According to DFT-PBE, MoGe3 (Pm-3n) has a formation energy per atom of 0.3 eV/atom.